DFT results

- ordered In₀.₂₅Al₀.₇₅N in Cm, temperature: 300, mass of: In, mass: 27.0: Boltzmann equation in r²SCAN, with In's mass set to 27 mean lattice thermal conductivity at 300 K by the Boltzmann equation in r2SCAN, with one element's mass changed 118.46 W/(m K), lattice thermal conductivity in its best direction at 300 K by the Boltzmann equation in r2SCAN, with one element's mass changed 144.79 W/(m K), lattice thermal conductivity in its worst direction at 300 K by the Boltzmann equation in r2SCAN, with one element's mass changed 99.86 W/(m K), ratio of the best direction's lattice thermal conductivity to the worst's at 300 K by the Boltzmann equation in r2SCAN, with one element's mass changed 1.45, mean lattice thermal conductivity with one isotope of each element at 300 K by the Boltzmann equation in r2SCAN, with one element's mass changed 118.62 W/(m K), mean width of the phonons, as a share of their frequency, at 300 K by the Boltzmann equation in r2SCAN, with one element's mass changed 0.27 %